Calculated properties

| crystal | symmetry | system | method | remark | d$_{min}$(Zn–C), q = 0 [Å] | off-center displacement of Zn (charge state 0) [Å] |
|---|---|---|---|---|---|---|
| 4H-carborundum | No. 186 | $\mathrm{Zn_{Si}}$, 2b site, CN = 4 (C), d$_{avg}$ = 1.89 Å | r²SCAN | this charge state isn't settled | 1.98 | 0.05 |